Simulation summary

When TiSi2 (Fddd) is measured, the work function is 4 eV (approximate mid-value of reported values). MS2 predicts that the (001) surface of C54 TiSi2 (space group Fddd) (10.6 Å film) has a vacuum work function of 3.71 eV.

PET-OMAD-S (machine-learned potential) predicts that Ta4WC5 (space group I4/m, No. 87) (remark: without LO-TO splitting) has a highest phonon wavenumber at q = 0 (without LO–TO splitting) of 666 cm⁻¹.

HSE06@PBE gives Au2O3 (space group Fdd2, No. 43) a theoretical maximum gap around the Fermi energy of 2.421 eV and a theoretical energy separation between the highest filled and lowest empty states of 2.421 eV.

PBE gives a neutral C-on-N antisite in TiW2CN2 (space group P-6m2) (24-atom cell) a mean density of states in a window of roughly ±0.4 eV centred on EF of 0.298 states/eV per atom.